DFT results

1. uncovered Ag(111) substrate, recoil ejection of Ag from the surface, E_recoil = 3.86 eV, directed along the outward normal, on the topmost Ag (9 Ag–Ag bonds to the slab), A_cell = 0.86 nm², T = 0 K, single run: r2SCAN molecular dynamics displacement of Ag along the outward surface normal after 190.77 fs 3.54 angstrom, displacement of Ag along the outward surface normal after 244.77 fs 4.04 angstrom